First-principles data

* Ba3Sr3AsP2Br3 (space group No. 8): optB88-vdW (remark: doubtful: it includes the strain energy of another functional's geometry) BaSrPBr–BaSrAsBr mixing energy (R3m endmembers as reference) 0.598 meV/atom